First-principles data

PBEsol gives AgAuSe (space group P2_1/m) a highest Gamma-point phonon wavenumber of the calculated cell of 231.4 cm⁻¹.

r2SCAN gives Cs2CdZn2O4 (space group C2/m) a highest Gamma-point phonon wavenumber of the calculated cell of 471.2 cm⁻¹.

PBEsol gives rutile tungsten dioxide (space group P4_2/mnm) (remark: doubtful: the cells may differ in a second way, such as a distortion that only some of them made, so their differences needn't come from the stated change) a highest Gamma-point phonon wavenumber of the calculated cell of 742.3 cm⁻¹.

PBE0 predicts that AgVO3 (space group R-3) has a highest Gamma-point phonon wavenumber of the calculated cell of 851.6 cm⁻¹.